Calculated properties

La2Cd3Sn3 in Pmmm
functional: r2SCAN meta-GGA
computed E_g^SOC: 0.00 eV